Calculated properties

- (SF3)(BF4) in Pnma: BSE on r2SCAN linear dichroism of the S K edge 2.02 Mb, depth of the S K edge's first peak under the conduction band by the Bethe-Salpeter equation 7.8 eV